Simulation summary

Task: estimate the r²SCAN+rVV10 result for a surface Ru atom (bonded to 9 Ru, and to N and Hf of the adsorbate; 0.2 Å above the adsorbate-free surface's top heavy atom) beside intact adsorbed Hf(NMe2)4 on bare Ru(0001) (coverage 0.99 per nm²).
Answer: shortest bond length Ru-Ru 2.63 Å, longest bond length Ru-Ru 2.88 Å, bond length Ru-N (to the adsorbate) 2.24 Å and bond length Ru-Hf (to the adsorbate) 2.85 Å